formula, symmetry, theory, result
HgKAs, "P63/mmc, No. 194", r2SCAN+rVV10, absolute value of the nuclear quadrupole coupling constant of mercury 456 MHz; frequency of the uppermost Hg NQR line 228 MHz
AuSrF6, "P-1, No. 2", r2SCAN, absolute value of the nuclear quadrupole coupling constant of gold 295 MHz; frequency of the uppermost Au NQR line 148 MHz